| compound | symmetry | method | result |
|---|---|---|---|
| Sc₂PdB₆ (scandium palladium boride) | No. 55 | r²SCAN | elastic constant C44 122 GPa; elastic constant C55 111 GPa; elastic constant C66 191 GPa |
| C₂₇H₂₉NO₆S | No. 1 | r2SCAN+rVV10 | elastic constant C24 1.3 GPa; elastic constant C25 -1.0 GPa; elastic constant C26 -0.4 GPa; elastic constant C34 -1.7 GPa; elastic constant C35 -2.0 GPa; elastic constant C36 2.3 GPa |
| intermetallic Nb₃VMn₈ | No. 1 | r²SCAN | elastic constant C11 232 GPa; elastic constant C12 42.3 GPa; elastic constant C13 38.2 GPa; elastic constant C22 212 GPa; elastic constant C23 42.9 GPa; elastic constant C33 227 GPa |
| Sr₂GeS₈O₂₈ | No. 14 | r²SCAN | elastic constant C11 42.5 GPa; elastic constant C12 13.7 GPa; elastic constant C13 11.6 GPa; elastic constant C22 46.3 GPa; elastic constant C23 17.2 GPa; elastic constant C33 46.5 GPa |
| PbC₁₂N₄H₁₀Br₂ | No. 2 | r2SCAN+rVV10 | elastic constant C24 -21.7 GPa; elastic constant C25 8.6 GPa; elastic constant C26 -2.5 GPa; elastic constant C34 -9.9 GPa; elastic constant C35 3.7 GPa; elastic constant C36 -4.6 GPa |
| La8MgAl7O24 | Pm-3m | r²SCAN | elastic constant C11 313 GPa; elastic constant C12 146 GPa; elastic constant C44 135 GPa |
| La₃GaC (lanthanum gallium carbide) | No. 12 | r²SCAN | elastic constant C11 76.2 GPa; elastic constant C12 31.1 GPa; elastic constant C13 34.5 GPa; elastic constant C22 59.1 GPa; elastic constant C23 22.0 GPa; elastic constant C33 45.8 GPa |
| Hf2ON2 | P1 | r²SCAN | elastic constant C45 6.5 GPa; elastic constant C46 -0.4 GPa; elastic constant C56 -0.7 GPa |
| CrSn₂Se₄ (chromium tin selenide) | No. 55 | r²SCAN | elastic constant C11 35.6 GPa; elastic constant C12 6.9 GPa; elastic constant C13 20.1 GPa; elastic constant C22 19.6 GPa; elastic constant C23 8.9 GPa; elastic constant C33 80.1 GPa |
| HoAl3 | Pm-3m | r²SCAN | elastic constant C11 181 GPa; elastic constant C12 37.5 GPa; elastic constant C44 73.1 GPa |
| NaCrP₂S₆ | No. 14 | r²SCAN | elastic constant C46 -1.1 GPa |
| C₁₂H₁₉NNiSi | No. 2 | r2SCAN+rVV10 | elastic constant C45 1.1 GPa; elastic constant C46 1.2 GPa; elastic constant C56 -1.3 GPa |